Simulation summary

amorphous InGaZnO4, O atom (bonded to 2 In and 2 Zn; 2.78 Å from the defect) at interstitial H (charge +1; as a hydroxyl; nearest metals Zn at 2.2 Å, In at 2.5 Å, In at 2.6 Å, Ga at 2.6 Å and In at 2.7 Å) / HSE06 on r2SCAN geometries (remark: such values missed their lab check; a learned potential made the glass) / quadrupole coupling C_Q of ¹⁷O: -3.76 MHz